Task: estimate the DFT (PBEsol) result for a slab model of the (10-10) surface of Rb$_{2}$LiCrI$_{6}$ (thickness ≈ 14 Å, indices referred to the ordered cell).
Answer: magnetic moment 0.30 μB per atom

Task: estimate the PBEsol+SOC result for a NpNi$_{2}$Ge$_{2}$(100) slab [#139] (t$_{film}$ = 6.0 Å) (remark: not the ground state; doubtful).
Answer: magnetic moment 0.52 μB per atom

Task: estimate the DFT (PBEsol) result for a CoNi$_{5}$(001) slab [#10] (t$_{film}$ = 18.0 Å).
Answer: magnetic moment 0.82 μB per atom

Q: What does HSE06 hybrid DFT give for a Fe$_{5}$Co$_{3}$PdNi(110) slab [#99] (t$_{film}$ = 3.8 Å)?
A: The magnetic moment is 2.25 μB per atom.

Task: estimate the rMS-RPBEl result for Zn2Cr3O8 [C2/m].
Answer: magnetic moment 0.46 μB per atom

Task: estimate the DFT (PBEsol) result for L12 Fe$_{3}$Ni [#221].
Answer: magnetic moment 1.59 μB per atom

Q: What does r2SCAN meta-GGA give for Mn$_{3}$FeIr$_{12}$ [#229]?
A: The magnetic moment is 0.65 μB per atom.

Q: What does DFT (PBEsol) give for a MgCoAs(110) slab [#62] (t$_{film}$ = 5.0 Å)?
A: The magnetic moment is 0.18 μB per atom.

Q: What does r2SCAN meta-GGA give for the (10-10) surface of UPtAl [P-62m] (17.8 Å film)?
A: The magnetic moment is 0.79 μB per atom.

Q: What does HSE06 hybrid DFT give for a slab model of the (001) surface of RuFeIr$_{3}$ (~10 Å thick, indexed on the ordered crystal's axes, outermost Ir replaced by Co)?
A: The magnetic moment is 1.21 μB per atom.

Q: What does rVV10 give for an ultrathin sheet of NiTa$_{2}$F$_{12}$ [#2] (thickness 1 layer)?
A: The magnetic moment is 0.13 μB per atom.

Task: estimate the r2SCAN meta-GGA result for a FeSi-type CrGe(001) slab (t$_{film}$ = 9.4 Å) (remark: doubtful).
Answer: magnetic moment 0.48 μB per atom

Task: estimate the r2SCAN meta-GGA result for the (11-20) surface of RuCoNi2 [R-3m] (6.3 Å film).
Answer: magnetic moment 0.98 μB per atom

Q: What does WC give for a MnFeAl$_{4}$(101) slab [#123] (t$_{film}$ = 11.3 Å)?
A: The magnetic moment is 0.33 μB per atom.

Q: What does BEEF-vdW give for CePdIn$_{4}$ [#63]?
A: The magnetic moment is 0.18 μB per atom.

Q: What does HSE06 hybrid DFT give for a Fr$_{2}$MoOCl$_{5}$(100) slab [#107] (t$_{film}$ = 3.6 Å)?
A: The magnetic moment is 0.11 μB per atom.